Simulation summary

* Br-substituted β-Si3N4(10-10) (0.8 N nm⁻² removed from the bare surface, 3 Br added per N removed), surface unit cell of 1.32 nm²: r2SCAN+rVV10 (remark: a rebuilt layer, which a real surface needn't reach) mean QTAIM (Bader) atomic charge in the starting surface, surface Si subsequently bonded to 1 added Br 3.11 e, ⟨q_Bader⟩ after modification, surface Si coordinated by 1 added Br 3.12 e, mean d(Si–N) of intact back bonds, pre-modification, surface Si receiving 1 added Br 1.688 Å, mean Si–N back-bond length after modification, intact back bonds of surface Si bonded to 1 added Br 1.734 Å
* In-Zn-O in the amorphous phase (In:Zn at. ratio 1:5), Zn atom (bonded to 4 O; 3.76 Å from the defect) at an O vacancy holding two H (charge 0; as two H on metals; the missing O was bonded to 2 In and 2 Zn; nearest metals Zn at 2.1 Å, Zn at 2.1 Å, In at 2.2 Å, In at 2.8 Å and Zn at 3.2 Å): HSE06 on r2SCAN geometries (remark: such values missed their lab check; a learned potential made the glass) ⁶⁷Zn quadrupole coupling constant (C_Q) 25.2 MHz
* cleavage of SiH3Cl* into SiH2Cl* and H* on the (100) face of Co/Si-terminated CoSi predosed with 0.6 iPr-dad per square nanometre, 1.56 nm² cell, iPr-dad: 1,4-diisopropyl-1,4-diazabutadiene: harmonic transition-state theory on rev-vdW-DF2 (remark: this method missed its lab check on clean surfaces' barriers) base-10 logarithm of the per-site reverse rate constant in s⁻¹ at 300 °C and unit coverages 7.6, log10(reaction probability per collision from the gas) at 300 °C, site blocking by the layer ignored 0.0
* α-cristobalite SiO2(101) surface with 4.9 NH2 groups per nm², etch step (*O)3Si(OH) + H2O(g) → (*O)2Si(OH)2 + *OH (H2O breaking the Si-O back bond), 1.63 nm² supercell: HSE06-D3(BJ)//r2SCAN+rVV10 with a ωB97M-V cluster correction (remark: r2SCAN+rVV10 missed its lab check on barriers; a higher saddle may lie on the way; the surface is metastable, as it has a lower form) intrinsic activation barrier (referenced to the adsorbed reactants) 1.85 eV, transition-state energy relative to the separated reactants 1.33 eV, Ea,rev 1.34 eV
* breaking of the SiH(OH)-SiH2 Si-Si bond of the cyclic cluster SiH(OH)(SiH2)5 by OH⁻ in water (amorphous silicon modelled as a ring cluster), explicit solvation by 3 further H2O, 1 mol dm⁻³ etchant, by an associative mechanism: B3LYP-D4/C-PCM (remark: this method missed its lab check) G(top) − G(bottom) at 25 °C for the two points that set the ωB97M-V barrier 66.0 kJ/mol
* amorphous Ga2O3, Ga atom (bonded to 6 O at 1.84 to 2.18 Å), defect-free, quenched sample 7: r2SCAN with semicore states (remark: such values missed their lab check; a learned potential made the glass) NQCC C_Q for Ga-71 -23.8 MHz
* subsurface S_i in Ta(110), S in its lowest-energy position at 2.15–4.3 Å depth, 1.6 atoms nm⁻²: r2SCAN+rVV10 on rescaled rev-vdW-DF2 geometries (remark: the same calculation in rev-vdW-DF2 missed its lab check on pure metals) absorption energy E_abs (S from gaseous H2S minus H2, negative values exothermic) -0.21 eV, energy with respect to surface-adsorbed S 3.47 eV
* sinoite (disilicon dinitride oxide), Co replacing Si, charge 0, spin 5/2, about C1 symmetry, nucleus: O with 1 Si at 1.60 Å and 1 Co at 1.78 Å, 1.78 Å from the atom with the most spin: HSE Np↑ − Np↓ in the atom's PAW sphere 0.227 electrons
* amorphous In-Ga-Zn oxide (In:Ga:Zn = 3:2:1), O atom (bonded to 1 In and 2 Ga; 3.22 Å from the defect) at an O vacancy holding one H (charge +1; as H on metal; the missing O was bonded to 4 In; nearest metals In at 2.0 Å, In at 2.2 Å, In at 2.2 Å, In at 2.3 Å and Ga at 3.3 Å): LAK on r2SCAN geometries (remark: such values missed their lab check; a learned potential made the glass) NQCC C_Q for ¹⁷O 3.88 MHz
* Al3InP4 (space group #215), K replacing In, ordered alloy: DD-RSH-CAM shortest K–P bond length, q = -1 2.74 Å, K dopant offset from the lattice site at q = -1 0.47 Å, shortest K–P bond length, q = -2 2.79 Å, K dopant offset from the lattice site at q = -2 0.08 Å
* C-type lanthanum(III) oxide, P interstitial defect: HSE shortest P–O bond length, q = +5 1.54 Å, shortest P–O bond length, q = +3 1.61 Å, shortest P–O bond length, q = +1 1.67 Å, shortest P–O bond length, q = -1 1.76 Å, shortest P–La bond length, q = -3 2.65 Å
* SiH3SiHSiH3 adsorbed on Si-terminated TaSi2(10-12) precovered with 15.7 F per nm², 1.53 nm² surface supercell: rev-vdW-DF2 (remark: this method missed its lab check on clean surfaces; the surface itself rearranges; the layer rearranges into a lower form than its reference; the search may have missed a lower arrangement of the layer; may include a further rebuilding of the surface) formation energy relative to SiH4(g) and H2(g) -0.01 eV
* bimolecular gas-phase exchange WH2Br3 + AlH3 → WH3Br2 + AlH2Br: ωB97M-V//ωB97X-D3(BJ) (remark: not checked against measurements; the saddle lies below the separated products; strong spin-orbit coupling is left out) 298 K activation enthalpy for the doublet channel measured from the separated-reactant asymptote -101.8 kJ/mol
* step HI* + O* → OH* + I* on the (110) surface of tetragonal MoSi2, Mo/Si-terminated: r2SCAN+rVV10//rev-vdW-DF2 (remark: not checked against measurements) reaction energy with each species adsorbed separately -0.86 eV
* initially bare WO3(001) (monoclinic phase) + 1.8 HBr/nm² adsorbed, reaction HBr(g) → HBr(surface, split or whole), surface unit cell of 1.08 nm²: rev-vdW-DF2//r2SCAN+rVV10 (remark: not checked against measurements) cumulative average reaction energy up to this coverage, starting from zero -0.80 eV, interval-averaged reaction energy (coverage from 0.9/nm² to the current coverage) -1.00 eV
* (01-12) GaF3 at the fivefold site, ligand transfer F* + GeCl4 → Cl* + GeFCl3, which hands Cl to a top Ga atom (originally bonded to 5 F), surface unit cell of 2.01 nm²: r2SCAN+rVV10 (remark: the ligand ends on another atom) product-state Cl-Ga distance between the atoms intended to bond 3.87 Å
* aminated m-HfO2(001) surface with bridging NH2 and bridging OH coverages of 3.8 and 3.8 nm⁻², respectively, Hf atom (bonded to 4 Cl, and to O and N of the surface) of intact adsorbed HfCl4, surface coverage 0.95 nm⁻²: r2SCAN on r2SCAN+rVV10 geometries (remark: the surface is metastable, as it has a lower form) net Bader charge of the hafnium atom in the ground state 2.44 e, Bader charge of Hf with the core hole (hole charge included) 2.45 e, Bader electron gain ΔN of the adsorbate in response to core ionization (overestimates the transferred charge) 0.32
* decomposition step of surface-bound cyclic CCH2CHCHCCHCHCH to cyclic CCHCHCHCCHCHCH plus adsorbed H on Rh(100): rev-vdW-DF2 (remark: not checked against measurements) reaction energy with each species adsorbed separately -0.14 eV
* In-Ga-O in the amorphous phase (In:Ga at. ratio 1:5), Ga atom (neighbours O at 1.85, 1.87, 1.88 and 1.88 Å; nearest metal Ga at 2.98 Å; 5.17 Å from the defect) at an O vacancy with one H 2.8 Å away (charge 0; as H on metal; the missing O was bonded to 1 In and 2 Ga; the metals nearest to the vacant site are Ga at 2.1 Å, In at 2.2 Å, Ga at 2.6 Å, In at 2.8 Å and Ga at 3.2 Å): LAK on r2SCAN geometries (remark: not checked against measurements; a learned potential made the glass; the isotropic part lacks core polarization; this form is never the stable one in HSE06) isotropic hyperfine parameter for ⁶⁹Ga 56.3 MHz, smallest-magnitude principal value of the ⁶⁹Ga hyperfine tensor 54.5 MHz, intermediate-magnitude principal component of the gallium-69 hyperfine interaction 54.9 MHz, largest-magnitude ⁶⁹Ga A-tensor principal component 59.6 MHz
* amorphous In-Ga-Zn-O (In:Ga:Zn = 4:1:1), O atom (bonded to 2 In and 1 Ga at 1.96 to 2.11 Å), pristine structure from quench run 6: LAK on r2SCAN geometries (remark: such values missed their lab check; a learned potential made the glass) NQCC C_Q for ¹⁷O 2.86 MHz
* OsAl (space group Pm-3m), interstitial C next to a vacancy of Os: r²SCAN (remark: not checked against measurements) defect formation energy relative to the lowest-energy C site at the Os-rich limit where a native defect becomes spontaneous 1.74 eV, defect formation energy relative to the lowest-energy C site at the Al-rich limit where a native defect becomes spontaneous 0.78 eV, formation energy relative to the most stable C site, at the midpoint of the chemical potential range 1.26 eV
* gas-phase dissociative ionization e⁻ + SeCl(OSiMe3) → SeCl⁺ + OSiMe3 + 2 e⁻: ωB97M-V//ωB97X-D3(BJ) (remark: not checked against measurements) thermodynamic threshold energy at 0 K 12.14 eV
* hydroxylated monoclinic ZrO2(-111), with 4.5 bridging OH per nm², C atom (in C12H29N3Ta; bonded to 2 H, N and C; one of 4 alike) of the adsorbed product of the step O-H* + Ta(NtBu)(NEt2)3 → O-Ta(NtBu)(NEt2)2* + HNEt2, coverage 0.75 per nm²: PBEsol ΔSCF on r2SCAN+rVV10 geometries (remark: its lab check passed, but had no case like this; the product may have lower forms) binding energy Eb of the carbon 1s level with respect to the vacuum level of the surface without adsorbates (calibrated to one measured line) 290.11 eV
* titanium disilicide (TiSi2) (space group #70), S on Si's site near Si on Ti's site, a shortest, b intermediate, c longest: r2SCAN + defect scattering theory (remark: not checked against measurements) Δρ0,avg/c in the dilute limit 30.9 μΩ cm per at.%, residual resistivity increase per at.% of defects along [100], dilute limit 30.5 μΩ cm per at.%, residual resistivity increase per at.% of defects along [010], dilute limit 30.0 μΩ cm per at.%, specific residual resistivity along the c axis (dilute limit) 32.1 μΩ cm per at.%
* adsorbed niobium cluster of 5 atoms on single-layer MoTe2, before reaction with the surface: rev-vdW-DF2 (remark: the same calculation in r2SCAN+rVV10 missed its lab check; the flat form isn't level) flat-lying to heaped or upright conversion energy -1.44 eV
* H2O/Ir(100) adsorption system: r2SCAN+rVV10//rev-vdW-DF2 (remark: the same calculation in rev-vdW-DF2 missed its lab check) Ead (negative = bound) -0.72 eV
* Ga-Zn-O in the amorphous phase (Ga:Zn at. ratio 1:1), Zn atom (bonded to 4 O; 3.44 Å from the defect) (the higher in shift of 2 such) at an O vacancy holding two H (charge +2; as one H on metal and a hydroxyl; the missing O was bonded to 2 Ga and 1 Zn; nearest metals Zn at 1.7 Å, Ga at 1.8 Å, Ga at 3.0 Å, Ga at 3.1 Å and Ga at 3.6 Å): r²SCAN (remark: not checked against measurements; a learned potential made the glass; includes a lasting rearrangement of the glass; without the cell's charged background, about 0.2 eV higher per unit of positive charge; with the core hole its sign may differ) initial-state zinc 1s core-electron binding energy minus its mean value in the film without defects 0.13 eV, initial-state contribution to the Zn 1s binding energy shift, referenced to the same atom with no defect present 0.00 eV
* HCHO* → HCO* + H* on EtCp-precovered Ru(0001) (1.9 EtCp/nm²), 1.59 nm² surface supercell: harmonic transition-state theory on rev-vdW-DF2 (remark: this method missed its lab check on clean surfaces' barriers; an adsorbed state may be short-lived) base-10 logarithm of the per-site reverse rate constant in s⁻¹ at 300 °C and unit coverages 9.2
* reaction [Hg(C3H3O4)(H2O)4]⁺ ⇌ [Hg(C3H3O4)(OH)(H2O)2] + H2O + H⁺ in aqueous solution, ligand, in any protonation state: malonate: r2SCAN-D4/SMD//B3LYP-D4 with 12 explicit outer waters (remark: the same calculation in ωB97M-V/SMD missed its lab check; the method's mean absolute error on like measurements is 2.6 log units) −log₁₀ Ka (T = 25 °C) 2.2
* hafnon (hafnium orthosilicate), antisite Si on the Hf sublattice paired with P replacing Si, charge 0, spin 1/2, about C1 symmetry, nucleus: O with 2 Si at 1.66 to 1.78 Å and 1 Hf at 2.36 Å, 1.78 Å from the atom with the most spin: HSE Np↑ − Np↓ in the atom's PAW sphere 0.036 electrons
* reaction TaCp(NH)* → Ta(NH)* + (Cp)* on N-terminated ε-TaN(10-11): r2SCAN+rVV10//rev-vdW-DF2 (remark: the same calculation in rev-vdW-DF2 missed its lab check; the saddle has no imaginary mode on a rigid slab; a much lower path may exist) activation energy from the adsorbed reactant 2.80 eV
* reaction of Ni(CO)4(g) with Al(CH3)3(g) to give NiAl(s), 4 CO(g) and 3 CH3(g): RPBE//rev-vdW-DF2 (remark: this method missed its lab check, putting depositions too far uphill) ΔE_rxn (electronic) 6.39 eV, ΔG_rxn (200 °C, each gas at 1 bar) 2.75 eV, ΔG_rxn (300 °C, each gas at 1 bar) 2.09 eV, ΔG_rxn (400 °C, each gas at 1 bar) 1.43 eV